Simulation summary

With r²SCAN, we obtain for TaSnSi$_4$CGe$_5$ (R3) (remark: doubtful: it includes the strain energy of another functional's geometry) a formation energy per atom of 0.47 eV per atom. Calculations on Y$_3$ScAl$_4$ (Im$\bar{3}$m) with HSE06 (remark: doubtful: it includes the strain energy of another functional's geometry) yield a formation energy per atom of -0.47 eV per atom. Calculations on Cd5Hg3Se6Te2 (R3m) (-1.5% uniaxial strain along [1-100]) with Stillinger-Weber (force field) yield a strain energy E$_s$ of 1.243 meV/atom and a uniaxial stress (+ tensile, − compressive) of -0.878 GPa. Calculations on Cu$_3$SbS$_4$ (Amm2) (ordered Ima2 structure) with OFR2 (remark: doubtful: a label or description may not fit the structure that was computed) yield a near-Fermi-level density of states (DOS, window half-width ≈ 0.4 eV) of 0.540 states/eV per atom.